non-crystalline Ga-Zn oxide of metal composition Ga:Zn = 1:1, O atom (bonded to 2 Ga and 1 Zn; 2.93 Å from the defect) at an O vacancy holding two H (charge +2; as one H on metal and a hydroxyl; the missing O was bonded to 2 Ga and 1 Zn; nearest metals Ga at 1.8 Å, Zn at 2.2 Å, Ga at 2.9 Å, Zn at 3.1 Å and Ga at 3.2 Å) | LAK on r2SCAN geometries (remark: such values missed their lab check; a learned potential made the glass) | ¹⁷O QCC (C_Q) 4.75 MHz
PF adsorbate on Mo5Si3(110), Si-terminated | rev-vdW-DF2 | nearest-neighbour P_ads–Mo_surf distance 2.41 Å | fluorine–phosphorus bond length in the adsorbate 1.66 Å
near-interface O vacancy in a-SiO2/β-Ga2O3(-201), 1.0 Å from interface 1 on the β-Ga2O3 side, 3-fold Ga-coordinated site | r²SCAN (remark: one site in one model; a metastable level in HSE06; the same calculation in HSE06 missed its lab check) | charge transition level (CTL) +2/+1 with the β-Ga2O3 VBM set to zero 1.68 eV | charge transition level (CTL) +1/0 with the β-Ga2O3 VBM set to zero 1.40 eV
elementary step SiH4* → SiH3* + H* on F-covered Ir(211) with 14.6 preadsorbed F atoms per nm², surface cell area 1.09 nm² | harmonic transition-state theory on optB88-vdW//rev-vdW-DF2 (remark: the same calculation in rev-vdW-DF2 missed its lab check on clean surfaces' barriers; the layer has a lower arrangement that the search missed; counts from the reactant's rearranged layer; the top may be too high, as its layer is in a higher form than the reactant's; the barrier may be too low, as DFT didn't follow the whole path; any barrier to entering the layer is left out) | log10 of the reactive sticking coefficient at 300 °C, neglecting site blocking by the layer -4.6
the gas-phase ion-pair formation e⁻ + Si(NMe2)(OH) → Si(OH)⁻ + NMe2⁺ (rearranged) + e⁻ | ωB97M-V//ωB97X-D3(BJ) (remark: not checked against measurements) | thermodynamic threshold energy at 0 K 9.49 eV
wurtzite GaN, substitutional rhodium on the gallium site, charge +1, spin 1/2, about C1 symmetry, nucleus: Ga with 4 N at 1.93 to 1.99 Å, 3.24 Å from the atom with the most spin | HSE (remark: the isotropic part lacks core polarization) | smallest-magnitude principal value of the ⁶⁹Ga hyperfine tensor 26.0 MHz | middle principal value of A(⁶⁹Ga) by magnitude 27.0 MHz | largest-magnitude principal value of the ⁶⁹Ga hyperfine tensor 32.3 MHz
tetragonal PbTiO3 in P4mm, Rh on Ti's site | DD-RSH-CAM | nearest-neighbour Rh–O distance, charge state -1 1.98 Å | Rh displacement from the ideal lattice site, charge state -1 0.33 Å | nearest-neighbour Rh–O distance, charge state -2 2.05 Å | Rh displacement from the ideal lattice site, charge state -2 0.22 Å | nearest-neighbour Rh–O distance, charge state -3 2.06 Å | Rh displacement from the ideal lattice site, charge state -3 0.26 Å
GaF3(01-12) with one added GaF3 unit, ligand transfer F* + Si(CH3)4 → CH3* + SiF(CH3)3, which hands CH3 to the added Ga atom (originally bonded to 6 F), 2.01 nm² cell | HSE06-D3(BJ)//r2SCAN+rVV10 (remark: not checked against measurements; a surface atom is also pulled from its site) | E(adsorbed products) − E(separated reactants) -2.17 eV
hydroxylated monoclinic HfO2(-111), with 2.3 terminal OH and 2.3 bridging OH per nm², surface Hf atom (bonded to 6 O, and to O of the adsorbate; 1.6 Å below the adsorbate-free surface's top heavy atom) beside the adsorbed product of the step O-H* + O-Ga(OH)2* → (O)2Ga(OH)* + H2O (earlier: GaMe3 binds at O-H and loses Me as CH4, then H2O replaces the grafted group's Me with OH, releasing CH4 (twice)), coverage 0.76 per nm² | PBEsol ΔSCF on r2SCAN+rVV10 geometries (remark: its lab check passed, but had no case like this; the product may have lower forms; less sure for a transition metal in a compound) | Hf 4f7/2 BE shift from the substrate signal 0.26 eV
bare ZrO2(001) (monoclinic, rearranged, 0.9 O replaced per nm², 2 Cl added per O removed), reaction O(surface) + Cl2(g) → 2 Cl(surface) + 1/2 O2(g), 1.07 nm² surface cell | HSE06//r2SCAN+rVV10 (remark: not checked against measurements) | average reaction energy from zero to this coverage -1.90 eV
non-crystalline In-Zn oxide of metal composition In:Zn = 5:1, O atom (bonded to 3 In; to 4 In without the defect; 2.93 Å from the defect) at interstitial H (charge -1; as a hydroxyl; nearest metals Zn at 2.2 Å, In at 2.4 Å, In at 2.5 Å, In at 2.7 Å and In at 3.1 Å) | LAK on r2SCAN geometries (remark: such values missed their lab check; a learned potential made the glass; the structure isn't a minimum in HSE06; it may ionize in a larger cell; metals trap two of the electrons, and in HSE06 such forms are almost never as stable as charge +1; includes a lasting rearrangement of the glass) | ¹⁷O QCC (C_Q) 2.80 MHz
amorphous In-Ga-Zn oxide (In:Ga:Zn = 2:3:1), O atom (bonded to 3 Ga; 3.51 Å from the defect) at an O vacancy (charge 0; the missing O was bonded to 1 In and 2 Ga; nearest metals Ga at 1.5 Å, In at 1.9 Å, Ga at 2.4 Å, Ga at 3.3 Å and Ga at 3.7 Å) | HSE06 on r2SCAN geometries (remark: such values missed their lab check; a learned potential made the glass) | ¹⁷O QCC (C_Q) 5.30 MHz
R3m-phase InGaZnO4 doped on the Zn site at Ti/(Ti + Zn) = 25 at.% (3.1×10²¹ Ti atoms/cm³), Ga and Zn ordered into separate layers, periodic C_1h impurity centers in the neutral charge state, lattice vectors from r2SCAN before doping, SOC off | HSE06 on r2SCAN geometries (remark: not checked against measurements; another form is close in energy, and other methods may prefer it; the valence band edge is ill-defined) | shift on doping of the fourth-lowest level into which the valence band edge splits (majority spin) -0.339 eV | spectral weight of the fourth-lowest level into which the valence band edge splits (majority spin) 25 % | shift on doping of the fifth-lowest level into which the valence band edge splits (majority spin) 6.610 eV | spectral weight of the fifth-lowest level into which the valence band edge splits (majority spin) 14 %
diffusion of the interstitial H along the Σ5 (310)[001] symmetric tilt grain boundary in fluorite NiSi2 | GGA-PBEsol (remark: not checked against measurements) | segregation energy of the defect from the NiSi2 lattice interior (negative = trapped at the boundary) -1.05 eV
clean Ru(0001) single-crystal surface, ordered monolayer of C6H6O (R-OH → RO* + ½ H2, R = phenyl), 3.17 molecules/nm², 1 per cell | optB88-vdW on rev-vdW-DF2 geometries (remark: not checked against measurements; noisy by about 0.05 eV) | surface work function prior to functionalisation 5.32 eV
bare rutile TiO2(110), ordered monolayer of the carboxylic acid C19H38O2 (R-COOH → RCOO* + H*, R = octadecyl, H* on a surface anion) | optB88-vdW on rev-vdW-DF2 geometries (remark: this kind of calculation missed its lab check; sensitive to the slab's thickness; at one density or more, not every molecule is bonded to the surface; at one density or more, protons moved, so the layer isn't quite the equation's product) | most stable coverage by energy per molecule (among 2.61, 3.49 and 5.23) 2.61 molecules/nm²
α-N4Si3, substitutional cerium on the silicon site, 6c site, 4-fold coordinated by nitrogen, average site–N distance 1.74 Å | r2SCAN with HSE06 band edges (remark: less sure for a partly filled d or f shell; the carriers may be the host's own; a charge may not be stable; the host's gap may be too narrow; not checked against measurements) | double donor level (2+/1+) above E_v 0.81 eV | double donor level (2+/1+) below E_c 5.32 eV
a free-standing (101) film of 8 cation layers cut from polar orthorhombic (Pca21) Hf0.5Zr0.5O2, polar axis c, Hf and Zr in alternate planes, with 1 × (3 O replaced by 2 N) on each face per 37 Å² cell, faces named by its polarization as cut | r2SCAN+rVV10 (remark: not checked against measurements; the film left that phase as it relaxed, and what it became depends on the search) | cation layer 1–2 spacing change vs. bulk (layer 1 at the positive polar face) -18.9 % | cation layer 2–3 spacing change vs. bulk (layer 1 at the positive polar face) 6.6 % | cation layer 3–4 spacing change vs. bulk (layer 1 at the positive polar face) 6.1 % | cation layer 4–5 spacing change vs. bulk (layer 1 at the positive polar face) 6.1 % | cation layer 5–6 spacing change vs. bulk (layer 1 at the positive polar face) 6.4 % | cation layer 6–7 spacing change vs. bulk (layer 1 at the positive polar face) 6.4 %
otherwise adsorbate-free Ge(001)-(2×1), reaction SiH2Cl* → SiHCl* + H* (decomposition of an adsorbed fragment; the group's H moves to a surface Ge atom that is three or more bonds from its site, and its Si atom bonds to a surface Ge atom that is two bonds from its site) at the two atoms of one dimer (Ge-SiH2Cl and Ge-Cl), 2.56 nm² surface cell | transition-state theory on RPBE//r2SCAN+rVV10 (remark: r2SCAN+rVV10 missed its lab check on barriers; a higher saddle may lie on the way; a state with two lone dangling bonds may have a lower, spin-polarized form; other bonds change too; the reference surface relaxed to a lower form) | log10 k (k in s⁻¹) at 300 °C 1.9 | log10 k (k in s⁻¹) at 400 °C 3.6 | log10 k (k in s⁻¹) at 500 °C 4.8
thermal ALD of TiSi2 on Si/Ti-terminated C54-TiSi2(131) (axes a < b < c) from Ti(CH3)2Cp2, then SiH2Cl2, doses: 10 Pa for 2 s then 100 Pa for 10 s, with 5 s purges | a mean-field microkinetic model on rev-vdW-DF2 (worse than guessing on published processes) (remark: this model missed its lab check; the model has no sink for the precursor's carbon, so any that stays limits growth; saturation is unsure, as dense layers rebuild the surface; no growth of TiSi2, with solid C favoured; that may be false, as this functional puts deposition too far uphill) | net areal density of Si atoms added per cycle at 200 °C 0.00 atoms/nm² | net areal density of Ti atoms added per cycle at 200 °C 0.00 atoms/nm²
4H-CSi, substitutional chlorine on the carbon site adjacent to substitutional gallium on the silicon site, 4H polytype, charge +1, spin 1/2, on the hexagonal site of C and the hexagonal site of Si, about Cs symmetry, nucleus: Si with 3 C at 1.83 Å, 1 Cl at 2.47 Å and 3 Si at 2.62 to 2.63 Å, with the most spin | DD-PBE0 on HSE06 geometries | N↑ − N↓ in the atom's Voronoi cell 0.299 electrons
amorphous In-Zn oxide (In:Zn = 1:5), O atom (bonded to 1 In and 3 Zn; 2.62 Å from the defect) at interstitial H (charge -1; as H on metal; nearest metals In at 1.8 Å, Zn at 1.8 Å, Zn at 2.8 Å, Zn at 2.9 Å and Zn at 3.0 Å) | r²SCAN (remark: not checked against measurements; a learned potential made the glass; usually not the lowest form at this charge; without the cell's charged background, about 0.2 eV higher per unit of positive charge; with the core hole its sign may differ) | O 1s binding energy shift in the initial-state approximation, relative to the O mean in the pristine film -0.51 eV | initial-state ΔBE(O 1s) vs. the same atom without the defect -0.48 eV
amorphous In-Ga-Zn oxide (In:Ga:Zn = 2:1:2), O atom (neighbours Zn at 1.98 Å (which has 4 O), In at 2.11 Å (6 O), In at 2.14 Å (3 O); 3.4 Å from the defect) at an O vacancy holding one H (charge 0; as H on metal; the missing O was bonded to 2 In and 1 Ga; nearest metals Ga at 1.6 Å, In at 1.7 Å, Ga at 3.3 Å, In at 3.4 Å and Zn at 3.5 Å) | HSE06 on r2SCAN geometries (remark: a learned potential made the glass; it may ionize in a larger cell; this form is never the stable one in HSE06) | atomic s spin population ρ_s in the PAW sphere 0.005 electrons | on-site p spin magnetisation within the PAW radius 0.067 electrons
perovskite CaTiO3 with 1 Zn for Ti and 1 O vacancy in 8 formula units, lowest arrangement found, stress-free, space group P1, pseudocubic axes a ≤ b ≤ c, single domain at 0 K and fixed strain | r2SCAN+rVV10 with PBEsol's Born charges and ε∞ (remark: this method missed its lab check; seems to include a switch that may be irreversible; the cell is polar, so this may be a frozen ferroelectric's response; r2SCAN+rVV10 overestimates undoped CaTiO3's permittivity) | large-signal ε_r (E ∥ c, ±1 MV/cm) 119 | induced polarization P_ind at E = 1 MV/cm (along c, stiffer polarity) 7.30 μC/cm2 | stored energy density at 1 MV/cm along c (stiffer field polarity) 3.25 J/cm³ | field-induced polarization at 1 MV/cm along c (softer field polarity) 13.53 μC/cm2 | stored energy density W at E = 1 MV/cm (E ∥ c, softer sense) 5.52 J/cm³
amorphous InGaZnO4 of low density (4.75 g/cm³), O atom (bonded to 1 Ga and 2 Zn; 2.88 Å from the defect) at an O vacancy holding two H (charge 0; as two H on metals; the missing O was bonded to 1 In and 3 Zn; nearest metals Zn at 1.8 Å, In at 1.9 Å, Zn at 2.0 Å, Zn at 3.2 Å and Zn at 3.2 Å) | r²SCAN (remark: not checked against measurements; a learned potential made the glass; includes a lasting rearrangement of the glass; with the core hole its sign may differ) | O 1s binding energy shift in the initial-state approximation, relative to the O mean in the pristine film 0.37 eV | initial-state ΔBE(O 1s) vs. the same atom without the defect 0.50 eV
amorphous oxide with a metal composition of In:Ga:Zn = 1:1:4, O atom (bonded to 2 In and 2 Zn; 3.45 Å from the defect) at an O vacancy (charge +2; the missing O was bonded to 2 In and 2 Zn; nearest metals Zn at 2.2 Å, Zn at 2.2 Å, Ga at 2.7 Å, In at 2.8 Å and In at 2.9 Å) | LAK on r2SCAN geometries (remark: such values missed their lab check; a learned potential made the glass) | ¹⁷O QCC (C_Q) -2.64 MHz
diamond cubic Si in Fd-3m, Te on Si's site next to interstitial F, charge 0, spin 1/2, about C3v symmetry, nucleus: Si with 1 F at 1.72 Å, 3 Si at 2.36 Å and 1 Te at 2.90 Å, 4.5 Å from the atom with the most spin | HSE (remark: the cell is far too small for this state; sensitive to the k-mesh; rough, as it's sensitive to the k-mesh; the isotropic part lacks core polarization) | A_iso(²⁹Si) -32.7 MHz | anisotropic part b of the silicon-29 hyperfine interaction (where A∥ = a + 2b) 0.07 MHz
zinc-blende InP, substitutional tantalum on the indium site, M_tot = 1 μ_B at q = +1, M_tot = 2 μ_B at q = 0 | r2SCAN + one-dimensional multiphonon theory with HSE06 coupling (remark: other routes probably dominate; depends on where the coupling is taken; such values missed their lab check badly, and real capture can be far faster) | electron-capture cross section of the +1 charge state at 300 K, direct multiphonon process 1.7e-19 cm²
aqueous conversion of [Te(C2HO4)(OH)3] (seesaw, singlet, ligand bound by 1 carboxyl O, protonated at carboxyl O) to [Te(C2O4)(OH)2] (seesaw, singlet, ligand bound by 2 carboxyl O), balanced by liquid water; ligand, in any protonation state: oxalate | PBE0-D3(BJ)/SMD//B3LYP-D4 with no outer waters (remark: not checked against measurements) | standard Gibbs energy change (ΔG°, 25 °C) 3.8 kJ/mol
nitrogen vacancy (V_N) in the vicinity of the Si3N4/GaN(1-100) interface, z = 5.2 Å into a-Si3N4 (z = 0 at interface 2), bonding neighbors: 3 Si | r²SCAN (remark: one site in one model; shallow levels aren't counted; its rebonding leaves an atom further out short of a bond) | equilibrium trap charge state with the Fermi level at E_v of GaN 3 e | stable charge state at the CBM of GaN 1 e
amorphous oxide with a metal composition of In:Ga:Zn = 10:1:1, O atom (bonded to 4 In; to 3 In and 1 Ga without the defect; 3.39 Å from the defect) at an O vacancy with one H 2.5 Å away (charge -1; as H on metal; the missing O was bonded to 3 In and 1 Ga; the metals nearest to the vacant site are Ga at 1.6 Å, In at 2.1 Å, In at 2.2 Å, In at 2.4 Å and In at 3.6 Å) | HSE06 on r2SCAN geometries (remark: such values missed their lab check; a learned potential made the glass; the structure isn't a minimum in HSE06; metals trap two of the electrons, and in HSE06 such forms are almost never as stable as charge +1) | ¹⁷O QCC (C_Q) -2.07 MHz
monoclinic Ga2O3, substitutional tin on the gallium site adjacent to the gallium vacancy, charge 0, spin 1, on the Ga site with 4 O at a mean 1.84 Å and the Ga site with 4 O at a mean 1.84 Å, about C2h symmetry, nucleus: Ga with 4 O at 1.83 to 1.88 Å, 3.27 Å from the atom with the most spin, mean of 4 alike | DD-PBE0 on HSE06 geometries (remark: the isotropic part lacks core polarization) | gallium-69 contact hyperfine constant -1.43 MHz | Ga-69 dipolar hyperfine constant A_dip (A∥ = A_iso + 2A_dip) 0.20 MHz